{"formula": "hydroxylated monoclinic HfO2(-111), with 2.3 terminal OH and 2.3 bridging OH per nm², then modified (OH replaced by Cl: 3.1 per nm²)", "case": "recoil ejection of Hf from the surface, kick along the outward normal to the Hf atom, which has 5 Hf-O and 2 Hf-Cl bonds to the surface and lies 1.83 Å below the highest atom, 1.31 nm² cell at 0 K", "xc": "r2SCAN meta-GGA", "remark": "not checked against measurements", "neutral Hf removal energy at frozen geometry [eV]": 24.49}